crystal & symmetry & case & functional & atomic volume [Å^3/atom] \\
\hline
AgTi$_{2}$ & #139 & uniaxial [100] strain of -1% & GGA-PBEsol & 16.5 \\
MgNi$_{4}$Sb & #12 & - & LDA & 12.5 \\